Calculated properties

Compound	Symmetry	System	Functional	Result
Pt₃Ti₂Se₁₀	#164	ε_biax = -2.4% in the (0001) plane	PBE+D3(BJ)	a 3.588 Å; unit cell dimension c 27.22 Å; D_calc 8.049 g/cc; nearest-neighbor distance averaged over all atoms 2.520 Å; distance from selenium to the closest atom in its first coordination shell 2.489 Å; distance from selenium to the furthest atom in its first coordination sphere 2.568 Å
Pb₂ZrTiO₆ (PZT 50/50)	#99	-2% uniaxial deformation along [110]	SCAN	mean atomic volume 13.5 A^3/atom
MoVC₂	#166	at a pressure of 9 GPa	SCAN	electronic density of states near the Fermi level (within about 0.2 eV) 0.537 states/eV per atom; average electron speed at the Fermi level 5.319 10⁵ m/s
zinc-blende SiGe	#216	-	PBE	energy difference ΔE with respect to the R3̄m phase 8.38 meV/atom
Pd₅Ge₂Si₃	#12	-	PET-OMAD-S (machine-learned potential)	mean atomic volume 15.4 A^3/atom
Co₆WTa	#187	+1.2% uniaxial deformation along [112̄0]	EAM (force field)	mean atomic volume 12.1 A^3/atom
fluorite-type cobalt disilicide	#225	ε_biax = -2% in the (001) plane	PBEsol	min. optical phonon freq. at Γ (imag. as negative) 323.3 cm^-1
cubic perovskite cesium cadmium fluoride	#221	(001)-plane biaxial strain: -2.4%, cell clamped out of plane	HSE06	calculated direct band gap 7.065 eV